Calculated properties

monoclinic ZrO2, germanium on the zirconium site next to silicon on the zirconium site (Ge_{Zr}–Si_{Zr}), charge +1, spin 1/2, about C1 symmetry, nucleus: Zr with 7 O at 2.04 to 2.29 Å, 2.19 Å from the atom with the most spin | DD-PBE0 on HSE06 geometries | e²qQ/h (⁹¹Zr): -30.0 MHz | spin-up minus spin-down electron count in the atom's Voronoi cell: -0.003 electrons
ordered Hf0.5Zr0.5O2 in Pc, monoclinic, strontium on the hafnium site next to tantalum on the hafnium site (Sr_{Hf}–Ta_{Hf}), polar orthorhombic phase, Hf and Zr in alternate (001) planes, charge 0, spin 1/2, about C1 symmetry, nucleus: Zr with 7 O at 2.01 to 2.33 Å, 2.1 Å from the atom with the most spin | PBEsol on HSE06 geometries (remark: this charge is never the stable one) | e²qQ/h (⁹¹Zr): -15.6 MHz | spin-up minus spin-down electron count in the atom's Voronoi cell: -0.008 electrons